Computed values

crystal, case, method, remark, result
low-density amorphous InGaZnO4 (5.24 g/cm³), "Ga atom (bonded to 4 O; 3.10 Å from the defect) at interstitial H (charge -1; as a hydroxyl; nearest metals Ga at 2.4 Å, Zn at 2.5 Å, Ga at 3.1 Å, Ga at 3.6 Å and Zn at 3.6 Å)", DFT-r2SCAN, "such values missed their lab check; a learned potential made the glass; it may ionize in a larger cell; metals trap two of the electrons, and in HSE06 such forms are almost never as stable as charge +1; includes a lasting rearrangement of the glass", quadrupole coupling C_Q of ⁷¹Ga -14.7 MHz; field-gradient asymmetry η 0.66
the third transition state in the aqueous cleavage of the Si-O bond of Si(OH)2-O in the ring Si(OH)2O(Si(OH)2O)3 (a cluster model of SiO2) by water, "3 further explicit waters, in pure water, associative path; at this point: H transfer", B3LYP-D4/C-PCM, -, Si-O distance (bond to the leaving group) 1.865 Å; magnitude of the imaginary frequency 407 cm-1
adsorbate-free Rh(111), "N atom (bonded to H and 2 C, and to Rh of the surface) of intact adsorbed HNMe2, adsorption density 1.01 nm⁻²", RPBE ΔSCF on r²SCAN+rVV10 geometries, not checked against measurements, "core-level N 1s binding-energy shift (relative to N bonded to H and 2 C in gaseous HNMe2, after adding the adsorbate-free surface's work function) 0.06 eV"
an O vacancy with added Cl near the interface of amorphous SiO2 on amorphous InGaZnO4, 1.2 Å into the amorphous InGaZnO4 from interface 2, DFT-r2SCAN, one site in one model; shallow levels aren't counted, stable charge across the gap of amorphous InGaZnO4 1 e
the Σ5 (210)[001] symmetric tilt grain boundary in fcc Ir, -, DFT-r2SCAN, -, shortest Ir-Ir distance 2.41 Å
gaseous Ru(acac)2(CO), name: bis(acetylacetonato)(carbonyl)ruthenium, B2GP-PLYP-D3(BJ)//ωB97X-D3(BJ), not checked against measurements, vertical ionization energy 7.28 eV; adiabatic ionization energy 7.00 eV; adiabatic electron affinity 1.17 eV; anion vertical detachment energy 2.29 eV
F–Si(100)(2×1) with one Si–F bond per dimer atom, "Al atom (in C5H13AlO; bonded to 2 C and O, and to F of the surface) of reacted AlMe2(OiPr) (turned into C5H13AlFO (with F from the slab, on Si)), adsorption density 0.85 nm⁻²", PBEsol ΔSCF on r²SCAN+rVV10 geometries, "its lab check passed, but had no case like this; its calibration, in a metal, may not carry over; other products may be lower", "core-level Al 2p3/2 binding energy (from the vacuum level of the adsorbate-free surface, calibrated to one measured line) 79.03 eV"
amorphous oxide with a metal composition of In:Ga:Zn = 2:1:2, "In atom (bonded to 5 O; 2.65 Å from the defect) at an O vacancy holding two H (charge +2; as one H on metal and a hydroxyl; the missing O was bonded to 3 In and 1 Ga; nearest metals Ga at 1.8 Å, In at 2.3 Å, In at 2.5 Å, In at 2.5 Å and Ga at 3.6 Å)", DFT-r2SCAN, "such values missed their lab check, which had only other elements; a learned potential made the glass", quadrupole coupling C_Q of ¹¹⁵In 301 MHz; field-gradient asymmetry η 0.29